Simulation summary

According to HSE06+D3, Hf₄TeS₃H₄Br₄ in R3m has a crystallographic density Dx of 6.954 g/cm³, an average nearest-neighbor distance ⟨dNN⟩ of 2.344 Å, a lattice parameter a of 7.050 Å, a lattice parameter c of 20.99 Å, an average nearest-neighbor distance around S (CN = 6) of 2.583 Å and an average nearest-neighbor distance around Te (CN = 6) of 2.855 Å. At the r2SCAN level, B1 cerium mononitride shows a ⟨vF⟩ of 2.325 10⁵ m/s. According to r2SCAN+rVV10, CGe₃ in Pmmn has a density of states within about 0.4 eV of the Fermi energy of 0.052 states/eV per atom. According to r2SCAN, a (112̄0) slab of SrSn₂As₂ in R3̄m (4.2 Å film) has a surface energy of 0.54 J m-2. According to r2SCAN, Al replacing Ga in α-silver gallium oxide (1 in 13) has a lattice parameter a of 2.976 Å, a lattice parameter c of 18.61 Å, a mean dopant-site bond length (CN = 6) of 1.929 Å and a relative change in volume per atom of -0.619 %. At the r2SCAN level, Hg replacing Al (site 2 of 6) in AgCu₃Al₆ in P3m1 (1 in 18) shows a density of states within about 0.4 eV of the Fermi energy of 0.263 states/eV per atom. According to HSE06, a (100) slab of Al₅P₂As₃ in C2 (4.4 Å film) has a theoretical band gap of 0.50 eV. At the PET-OMAD-S (machine-learned potential) level, Zn substituting for Si (site 4 of 4) in NbW3Si8 in P4/mmm (1 in 32) shows a substitutional energy of 1.21 eV. According to LDA, a (101̄0) slab of LaVN₂ in P3₁21 (16.0 Å film) has a magnetization M of 0.11 μB/atom. According to SCAN+rVV10, a (001) slab of Pt₂Cu in I4/mmm (22.3 Å film) has a density of states within about 0.2 eV of the Fermi energy of 1.255 states/eV per atom. According to HSE03, a (112̄0) slab of RbLi₂AcBi₂ in P3̄m1 (9.8 Å film) has an EA of 2.58 eV. At the r2SCAN level, the (0001) surface of Ti2TaMo2 in R-3m (13.9 Å film) shows an E_vac − EF of 3.61 eV.